First-principles data

formula, symmetry, functional, CIE 1976 lightness, redness (a*), CIE 1976 b* coordinate, colour coordinate C* (CIELAB)
orthorhombic Ca₂CuSi₃, "Fmmm, orthorhombic", r2SCAN meta-GGA, 71, -1, -1, 2
cubic Nb₆MoPt, "Pm-3, cubic", r2SCAN meta-GGA, 85, 1, 4, 4